We ran DD-PBE0 on HSE06 geometries on Al(La)–Oᵢ in hexagonal La₂O₃ in P-3m1 (charge +1, spin 1/2, about C1 symmetry, nucleus: La with 7 O at 2.34 to 2.82 Å, 5.02 Å from the atom with the most spin) (remark: the isotropic part lacks core polarization) and found that its isotropic hyperfine constant a_iso of ¹³⁹La is 10.4 MHz and its anisotropic ¹³⁹La hyperfine coupling constant b (A∥ = a + 2b) is 1.70 MHz.